1. PbSi3C3Sn (space group Pm), +2% isotropic strain within the (001) plane: DFT-LDA DOS near E_F (about ±0.2 eV) 0.267 states/eV per atom, E_strained − E_unstrained 7.533 meV per atom, mean in-plane normal stress in the tension-positive convention 4.286 GPa
2. ordered Ta0.5Nb0.5VN2 (space group Pmm2): HSE06 hybrid DFT DOS near E_F (about ±0.2 eV) 0.038 states/eV per atom
3. SnMgAu2Sr (space group I-4m2), in the unit cell of SrAu2ZnSn: vdW-DF2 (remark: doubtful: it relaxed to a cell whose proportions differ from the given one's by over 8%) DOS near E_F (about ±0.2 eV) 0.594 states/eV per atom
4. La3Ga2 (space group I4/mmm): r2SCAN+SOC DOS near E_F (about ±0.2 eV) 1.081 states/eV per atom
5. Ti6O (space group P-31m), +3.6% uniaxial strain along [0001]: r2SCAN+rVV10 DOS near E_F (about ±0.2 eV) 0.760 states/eV per atom, E_strained − E_unstrained 14.87 meV per atom, uniaxial stress σ (positive in tension) 8.509 GPa
6. Mg2Hg2Sr (space group I4/mmm): r2SCAN+rVV10 DOS near E_F (about ±0.2 eV) 0.516 states/eV per atom
7. Ti2HfC2N (space group P3m1): vdW-DF3-opt2 DOS near E_F (about ±0.2 eV) 0.219 states/eV per atom
8. ScIrGa (space group P-6m2): HSE06 hybrid DFT DOS near E_F (about ±0.2 eV) 0.355 states/eV per atom, Fermi velocity averaged over the Fermi surface 6.618 10⁵ m/s, G_H 54.64 GPa, E_VRH 146.6 GPa, elastic constant C11 296.5 GPa, elastic constant C12 185.5 GPa
9. ordered PdSi0.75Ge0.25 (space group Pm): HSE06 hybrid DFT DOS near E_F (about ±0.2 eV) 0.238 states/eV per atom
10. Ni2SrSi (space group Pmmn): DFT (PBEsol) DOS near E_F (about ±0.2 eV) 0.417 states/eV per atom, G_H 32.27 GPa, E_VRH 84.92 GPa, ν_H 0.316, longitudinal wave velocity of the polycrystalline aggregate 4.723 km s⁻¹, isotropic aggregate V_S 2.449 km s⁻¹
11. ZnRh2B2 (space group I4/mmm): DFT (PBEsol) DOS near E_F (about ±0.2 eV) 0.244 states/eV per atom, G_H 106.7 GPa, E_VRH 276.0 GPa, elastic constant C11 349.2 GPa, elastic constant C12 145.4 GPa, elastic constant C13 170.9 GPa
12. InZnSc2 (space group Fm-3m): r2SCAN+SOC DOS near E_F (about ±0.2 eV) 0.704 states/eV per atom, Fermi velocity averaged over the Fermi surface 3.085 10⁵ m/s
13. In2BNAs2 (space group Cm), in the unit cell of In2BNP2: AM05 DOS near E_F (about ±0.2 eV) 0.085 states/eV per atom
14. HfTiSb (space group I4/mmm): r2SCAN meta-GGA DOS near E_F (about ±0.2 eV) 0.901 states/eV per atom
15. ZnPtNiMg (space group F-43m): PBEsol+SOC DOS near E_F (about ±0.2 eV) 0.477 states/eV per atom
16. Ca2CoO3 (space group Immm): DFT (PBEsol) DOS near E_F (about ±0.2 eV) 0.492 states/eV per atom, near-E_F spin polarization -78.22 %, largest on-site spin moment 0.939 μB
17. MoZrS3Te (space group P3m1): DFT (PBEsol) DOS near E_F (about ±0.2 eV) 0.729 states/eV per atom, largest on-site spin moment 0.000 μB
18. ScSbTe (space group P4/nmm), in the unit cell of ScSbSe: SOGGA DOS near E_F (about ±0.2 eV) 0.353 states/eV per atom
19. CoTi2 (space group I4/mmm), pressurized to 4 GPa: r2SCAN meta-GGA DOS near E_F (about ±0.2 eV) 0.753 states/eV per atom, Fermi velocity averaged over the Fermi surface 3.451 10⁵ m/s, near-E_F spin polarization 1.27 %, largest on-site spin moment 1.194 μB
20. CoTe2 (space group P-3m1): HSEsol+SOC DOS near E_F (about ±0.2 eV) 0.329 states/eV per atom
21. Zn4OTe3 (space group P-43m), +3% biaxial strain in the (001) plane: r2SCAN meta-GGA (remark: doubtful) DOS near E_F (about ±0.2 eV) 0.122 states/eV per atom
22. GaAg2Sc (space group P4/mmm): SCAN DOS near E_F (about ±0.2 eV) 0.392 states/eV per atom, Fermi velocity averaged over the Fermi surface 5.846 10⁵ m/s
23. ordered CuBr1.5Cl0.5 (space group Pm), in the unit cell of Ag2Br3Cl: PBEsol+D3(BJ) DOS near E_F (about ±0.2 eV) 0.692 states/eV per atom, near-E_F spin polarization -5.86 %, largest on-site spin moment 0.391 μB
24. NiPt5Fe2 (space group I4/mmm): r2SCAN+rVV10 DOS near E_F (about ±0.2 eV) 0.638 states/eV per atom, near-E_F spin polarization -38.59 %, largest on-site spin moment 3.525 μB